Computed values

Ba2AuGa3Ge4 (P-4m2), neutral Ga vacancy defect (5-fold site), 40 atoms per supercell; DFT-PBEsol; density of states N(E) averaged over approximately EF ± 0.4 eV: 0.352 states/eV per atom
TiV3Mo4Pd4 (I4mm); DFT-PBEsol; incompressibility: 222 GPa
AlB2-type ZrB2, Ga-for-Zr substitution, 1 out of 8; DFT-HSE06; substitution energy: 5.52 eV
Ta7Nb7V7C13P (R3); DFT-HSE06; density of states N(E) averaged over approximately EF ± 0.4 eV: 0.345 states/eV per atom
Pd6SnSb2 (P-62m), (10-10) slab, 19.3 Å thick; DFT-PBEsol; work function Φ: 4.67 eV
V5Mo7 (C2/m); DFT-HSE06; density of states N(E) averaged over approximately EF ± 0.4 eV: 0.563 states/eV per atom
NaSnBr3 (Cmc21), sheet, 1 layer; PET-OMat-S (machine-learned potential) (remark: doubtful: it includes the strain energy of another functional's geometry); formation enthalpy: -1.21 eV atom⁻¹
ordered In0.5Ga0.5P (Pmc2_1), (110) slab, 10.3 Å thick; DFT-HSE06; theoretical min. direct gap: 2.083 eV [expt.: bulk In0.5Ga0.5P (alloy, F-43m): band gap 1.9 eV (298 K, direct, random alloy (disordered Ga/In))]
Zr6N5 (C2/m), C substituting for N (site 1 of 3), 1 in 15; r2SCAN+D3(BJ)-ATM (remark: doubtful: it includes the strain energy of another functional's geometry); substitution energy: 1.35 eV
half-Heusler YPdBi (F-43m), neutral Bi vacancy, 24-atom cell; DFT-r2SCAN; theoretical occupied-unoccupied gap: 0.000 eV
YScAl4N6 (Pm); DFT-r2SCAN (remark: doubtful: it includes the strain energy of another functional's geometry); mixing energy relative to YSc5N6 and YAl5N6 in the P2/m structure: 98.58 meV atom⁻¹
chalcostibite CuSbS2; HLE17; theoretical maximum bandgap in the neighbourhood of the Fermi energy: 1.260 eV; theoretical occupied-unoccupied gap: 1.260 eV [expt.: optical gap 1.5 eV (surface oxidised to antimony oxide, optical measurements)]
Hf2Zr2NbN5 (I4mm), (110) surface, 6.7 Å film; r2SCAN+SOC; work function Φ: 2.19 eV
ordered Zr0.5Ti1.5C (P-3m1), P-for-C substitution (next to 6 Ti), 1 out of 12; DFT-r2SCAN; substitution energy: -0.08 eV
Hf3Zr3CN3 (P1), Sn-for-Zr substitution (next to 2 C and 4 N), 1 out of 9; DFT-r2SCAN (remark: doubtful: the result may have an error that comes from the set-up or the analysis); c: 8.089 Å
VPd11 (Cmmm), (010) slab, 5.8 Å thick; r2SCAN+SOC; work function Φ: 4.90 eV
Cs5H4Br (C2/m), neutral Cs vacancy defect (next to 6 H), 30 atoms per supercell; LAK; net spin magnetisation per cell: 1 μB; maximum spin magnetic moment on a single atom: 0.053 μB
KLiCd3O4 (Cm); DFT-r2SCAN; formation enthalpy: -1.39 eV atom⁻¹
V12AlSn3 (Fm-3); SevenNet-l3i5 (machine-learned potential); S-wave velocity of the polycrystalline material: 2.308 km s⁻¹; Debye temperature from elastic wave velocities: 315.2 K
La8IrPt5 (I-4), neutral Ir antisite on the Pt site (site 2 of 2), 28 atoms per supercell; vdW-DF-C09; density of states N(E) averaged over approximately EF ± 0.4 eV: 0.838 states/eV per atom
Nb4MnRuIr6 (C2/m); DFT-HSE06 (remark: doubtful: it includes the strain energy of another functional's geometry); formation enthalpy: -0.62 eV atom⁻¹
Hf6CN2 (P-31m), (11-20) slab, 8.3 Å thick; DFT-r2SCAN (remark: doubtful); density of states N(E) averaged over approximately EF ± 0.2 eV: 0.909 states/eV per atom
Mg4ZnSTeSe3 (P1); DFT-r2SCAN; threshold energy for strong absorption (10 per micrometer): 4.073 eV; reflectance R at λ = 589 nm: 16.21 %; refractive index n (λ = 589 nm): 2.348; absorption index k at 589 nm: 0.000; refractive index n (λ = 193 nm): 2.122; absorption index k at 193 nm: 1.755
Ca3Al3Si2TaO14 (P321), neutral Ca vacancy defect, 46 atoms per supercell; DFT-HSE06; theoretical maximum bandgap in the neighbourhood of the Fermi energy: 4.533 eV; theoretical occupied-unoccupied gap: 0.591 eV; net spin magnetisation per cell: 2 μB; maximum spin magnetic moment on a single atom: 0.625 μB
SnSSe (C2/m), sheet, thickness 1 layer; r2SCAN+D3(BJ); EA: 5.27 eV
La2PdZn (P2_1/m), (110) slab, 10.6 Å thick; BLYP; density of states N(E) averaged over approximately EF ± 0.2 eV: 1.148 states/eV per atom
Cs2TaBr6 (P-3m1), (0001) slab, 18.8 Å thick; DFT-PBEsol; surface formation energy: 0.04 J m-2
PdS (P6_3/mmc); DFT-HSE06; theoretical Eg: 0.00 eV [expt.: PdS (P42/m): band gap 1.6 eV]
MnFe2Ni3 (P4/mmm), (101) slab, 9.5 Å thick; DFT-r2SCAN; work function Φ: 4.25 eV
Tl2SeCl2Br4 (I4/m), neutral Br-on-Cl antisite, 36-atom cell, from the pure elements; WC; formation enthalpy: 0.17 eV
CaPtSn (P-62m), (10-10) slab, 12.7 Å thick; HSE12s; work function Φ: 3.02 eV
ZrP2O6F2 (P-3m1); HSE06+D3; theoretical min. direct gap: 6.094 eV